DFT results

## chromium rhenium silicide (Cr5ReSi2) (space group P-4m2)
r2SCAN meta-GGA results
formation energy: -0.17 eV/atom

## PbGeTeS (space group Pmn21)
DFT (PBE) results
formation energy: -0.30 eV/atom

## Na2BO3H (space group Pnma)
r2SCAN meta-GGA results
formation energy: -2.03 eV/atom

## dysprosium platinum phosphide (DyPtP) (space group P-6m2)
DFT (PBE) results
formation energy: -1.37 eV/atom